Compound & Space group & Case & Functional & Remark & Result \\
\hline
CuAg$_2$SnTe$_4$ & I$\bar{4}$2m & - & TM & - & calculated bandgap 0.0 eV \\
IrRh3 & Pmmm & - & WC & - & DOS near E$_F$ (about ±0.2 eV) 1.221 states/eV per atom; average Fermi velocity 4.358 10⁵ m/s \\
MgAgI3 & R-3 & - & GGA-PBEsol & - & lowest zone-centre optic mode frequency (negative when imaginary) 27.73 cm⁻¹; mean electronic dielectric constant ε$_∞$ 4.833; n$_∞$ (orientational average) 2.199; birefringence (n$_e$ − n$_o$) -0.255 \\
Be$_2$SSe & P$\bar{4}$m2 & at a pressure of 1.5 GPa & PBEsol on HSE06 bands with spin–orbit coupling & - & orientation-averaged electron mobility at 300 K 698.9 cm²/(V s); 300 K electron mobility parallel to the basal plane 600.5 cm²/(V s); c-axis electron mobility μ$_n$ (300 K) 895.5 cm²/(V s); 300 K hole mobility μ$_p$, avg. over crystal directions 259.1 cm²/(V s); mobility of holes parallel to the basal plane at T = 300 K 275.1 cm²/(V s); hole mobility parallel to c at T = 300 K 227.2 cm²/(V s) \\
Cd$_7$S$_2$Se$_3$Te$_2$ & R3m & - & PET-MAD-S 1.6+D3(BJ) (machine-learned potential) & - & G$_{VRH}$ 15.03 GPa; polycrystalline Young's modulus (Hill) 40.93 GPa; single-crystal elastic constant C11 73.61 GPa; single-crystal elastic constant C12 38.37 GPa; single-crystal elastic constant C13 35.18 GPa; single-crystal elastic constant C33 80.07 GPa \\
AgInSn & I4mm & - & DFT-LDA & doubtful & DOS near E$_F$ (about ±0.2 eV) 0.471 states/eV per atom; average Fermi velocity 10.20 10⁵ m/s \\
TiMoGeC$_3$ & P3m1 & -0.8% biaxial strain parallel to (0001) & DFT-LDA & - & calculated bandgap 0.0 eV \\
CuInCl4 & I-4 & - & GGA-PBEsol & doubtful & hole conductivity effective mass (directional harmonic mean) 3.425 m0 \\
Hf$_2$Nb$_2$CN$_3$ & P4/mmm & - & HSE06 hybrid DFT & - & calculated bandgap 0.0 eV \\
Nb$_3$VNi$_4$ & I4mm & - & r2SCAN meta-GGA & - & DOS near E$_F$ (about ±0.4 eV) 0.737 states/eV per atom; frequency of the highest optical mode at Γ in the computed cell 267.2 cm⁻¹; excess enthalpy over a mechanical mixture of P4/nmm NbNi and P4/nmm VNi 24.34 meV/atom \\
Hf1 S2 Se4 Ti1 Zr1 & Cm, #8 & - & HSE06+D3(BJ) & doubtful: it includes the strain energy of another functional's geometry & E$_{form}$ -1.5 eV atom⁻¹ \\
HfZr$_2$SSe$_5$ & Cm & - & HSE06+D3 & - & ρ 5.729 g/cm³; mean distance to the closest neighbouring atom 2.608 angstrom; a-axis lattice constant 6.475 angstrom; lattice constant b 11.22 angstrom; unit-cell edge length c 6.286 angstrom; conventional unit-cell parameter β 90.08 degrees \\
HgAlTeI & P3m1 & - & WC & - & hole conductivity effective mass (directional harmonic mean) 0.854 m0 \\
V2CSn & R-3m & - & SevenNet-0 (machine-learned potential) & - & lowest zone-centre optic mode frequency (negative when imaginary) 92.10 cm⁻¹ \\
MgPb$_2$SSe$_2$ & P$\bar{3}$m1 & - & MACE-MPA-0 (machine-learned potential) & - & lowest zone-centre optic mode frequency (negative when imaginary) 42.44 cm⁻¹ \\
IrPS & P2$_1$3 & under uniaxial strain of +3.6% in the [001] direction & GW (G0W0 from HSE06) & - & calculated bandgap 2.5 eV \\